DFT results

With N12, we obtain for TaNb2TiN4 in P3m1 (remark: doubtful: it includes the strain energy of another functional's geometry) a formation enthalpy of -1.16 eV atom⁻¹. With DFT (r2SCAN), we obtain for Ag2BaSrSb2 in P-4m2, no. 115 a formation enthalpy of -0.61 eV atom⁻¹.